Within PET-OMat-S (machine-learned potential), cubic Mg₂Ge is found to have a longitudinal sound velocity v_l (polycrystalline) of 5.731 km s⁻¹, a shear sound speed (polycrystalline) of 3.482 km s⁻¹ and an elastic-constant Debye temperature T_D of 409.0 K. In the lab, it shows a Debye temperature of 492 K (single crystal, from elastic constants). FeRh2Co (I-4m2) was studied in GGA-PBEsol, where its longitudinal sound velocity v_l (polycrystalline) equals 5.878 km s⁻¹, its shear sound speed (polycrystalline) equals 3.250 km s⁻¹ and its elastic-constant Debye temperature T_D equals 467.9 K. Ba6 Hg2 In3 Zn1 (Immm) was studied in r²SCAN, where its longitudinal sound velocity v_l (polycrystalline) equals 2.699 km s⁻¹, its shear sound speed (polycrystalline) equals 1.551 km s⁻¹ and its elastic-constant Debye temperature T_D equals 153.4 K. Hf1 Rh2 Si2 Ti1 (Pmn2₁) was studied in GGA-PBEsol, where its longitudinal sound velocity v_l (polycrystalline) equals 6.098 km s⁻¹, its shear sound speed (polycrystalline) equals 3.342 km s⁻¹ and its elastic-constant Debye temperature T_D equals 452.1 K. Within GGA-PBEsol, Al5PSb4 (Imm2) is found to have a longitudinal sound velocity v_l (polycrystalline) of 5.016 km s⁻¹, a shear sound speed (polycrystalline) of 2.802 km s⁻¹ and an elastic-constant Debye temperature T_D of 308.5 K. Al2 Cu1 Ni1 (Fm3̄m) was studied in PET-OMat-S (machine-learned potential), where its longitudinal sound velocity v_l (polycrystalline) equals 6.070 km s⁻¹, its shear sound speed (polycrystalline) equals 3.103 km s⁻¹ and its elastic-constant Debye temperature T_D equals 445.7 K. Al3 Co3 Hf1 Ru3 Zr2 (Imm2) was studied in GGA-PBEsol, where its longitudinal sound velocity v_l (polycrystalline) equals 6.092 km s⁻¹, its shear sound speed (polycrystalline) equals 3.356 km s⁻¹ and its elastic-constant Debye temperature T_D equals 459.6 K. Within GGA-PBEsol, Co6 Fe1 Ni2 (Immm) is found to have a longitudinal sound velocity v_l (polycrystalline) of 6.347 km s⁻¹, a shear sound speed (polycrystalline) of 3.357 km s⁻¹ and an elastic-constant Debye temperature T_D of 510.3 K. Within GGA-PBEsol, Ge2 Se8 Si1 Sn1 (C2) is found to have a longitudinal sound velocity v_l (polycrystalline) of 2.610 km s⁻¹, a shear sound speed (polycrystalline) of 1.504 km s⁻¹ and an elastic-constant Debye temperature T_D of 164.6 K. Within PET-MAD-S 1.6 (machine-learned potential), MgLaAgIn (F-43m) is found to have a longitudinal sound velocity v_l (polycrystalline) of 3.131 km s⁻¹, a shear sound speed (polycrystalline) of 1.042 km s⁻¹ and an elastic-constant Debye temperature T_D of 121.0 K. In8Ga4Sb5P7 (C2) was studied in PET-OMAD-S (machine-learned potential), where its longitudinal sound velocity v_l (polycrystalline) equals 4.158 km s⁻¹, its shear sound speed (polycrystalline) equals 2.226 km s⁻¹ and its elastic-constant Debye temperature T_D equals 246.9 K. Al1 Ga1 In1 O6 Sc1 (R3) was studied in GGA-PBEsol, where its longitudinal sound velocity v_l (polycrystalline) equals 6.677 km s⁻¹, its shear sound speed (polycrystalline) equals 3.793 km s⁻¹ and its elastic-constant Debye temperature T_D equals 576.5 K. Hg2MgZnSe4 (I-4) was studied in GGA-PBEsol, where its longitudinal sound velocity v_l (polycrystalline) equals 3.471 km s⁻¹, its shear sound speed (polycrystalline) equals 1.648 km s⁻¹ and its elastic-constant Debye temperature T_D equals 185.3 K. Cu1 Pd3 (Pm3̄m) was studied in MEAM (force field), where its longitudinal sound velocity v_l (polycrystalline) equals 4.678 km s⁻¹, its shear sound speed (polycrystalline) equals 2.092 km s⁻¹ and its elastic-constant Debye temperature T_D equals 292.9 K. Within HSE, Al1 Pt1 Ta1 (F4̄3m) is found to have a longitudinal sound velocity v_l (polycrystalline) of 5.085 km s⁻¹, a shear sound speed (polycrystalline) of 2.749 km s⁻¹ and an elastic-constant Debye temperature T_D of 347.2 K. Al1 C3 In2 N3 Si3 (P31m) was studied in MACE-MPA-0+D3(BJ) (machine-learned potential), where its longitudinal sound velocity v_l (polycrystalline) equals 7.905 km s⁻¹, its shear sound speed (polycrystalline) equals 4.416 km s⁻¹ and its elastic-constant Debye temperature T_D equals 644.3 K. In3AlSb3As (Pm) was studied in PET-OMAD-S (machine-learned potential), where its longitudinal sound velocity v_l (polycrystalline) equals 3.724 km s⁻¹, its shear sound speed (polycrystalline) equals 2.023 km s⁻¹ and its elastic-constant Debye temperature T_D equals 212.7 K. Within GGA-PBEsol, Hf3Sc3Ru4Ga2 (I4/mmm) is found to have a longitudinal sound velocity v_l (polycrystalline) of 5.041 km s⁻¹, a shear sound speed (polycrystalline) of 2.783 km s⁻¹ and an elastic-constant Debye temperature T_D of 360.6 K. Ir1 Mn1 Sn1 Ti1 (F4̄3m) was studied in PET-OMat-S (machine-learned potential), where its longitudinal sound velocity v_l (polycrystalline) equals 5.455 km s⁻¹, its shear sound speed (polycrystalline) equals 2.950 km s⁻¹ and its elastic-constant Debye temperature T_D equals 396.5 K. PtBiS (P213) was studied in PET-MAD-S 1.6 (machine-learned potential), where its longitudinal sound velocity v_l (polycrystalline) equals 3.513 km s⁻¹, its shear sound speed (polycrystalline) equals 1.714 km s⁻¹ and its elastic-constant Debye temperature T_D equals 206.3 K. Within GGA-PBEsol, Mo9 Nb1 Ta2 (Immm) is found to have a longitudinal sound velocity v_l (polycrystalline) of 5.999 km s⁻¹, a shear sound speed (polycrystalline) of 3.157 km s⁻¹ and an elastic-constant Debye temperature T_D of 418.9 K. Within GGA-PBEsol, Cs2 Ni1 Rh2 S4 (Fmmm) is found to have a longitudinal sound velocity v_l (polycrystalline) of 2.742 km s⁻¹, a shear sound speed (polycrystalline) of 1.392 km s⁻¹ and an elastic-constant Debye temperature T_D of 159.8 K. Within GGA-PBEsol, Fe3Co2Pt4Ni (Pmm2) is found to have a longitudinal sound velocity v_l (polycrystalline) of 5.089 km s⁻¹, a shear sound speed (polycrystalline) of 2.726 km s⁻¹ and an elastic-constant Debye temperature T_D of 387.8 K. Within GGA-PBEsol, Co2 Ge3 La2 Pb1 Si2 (C2) is found to have a longitudinal sound velocity v_l (polycrystalline) of 4.795 km s⁻¹, a shear sound speed (polycrystalline) of 2.722 km s⁻¹ and an elastic-constant Debye temperature T_D of 339.4 K.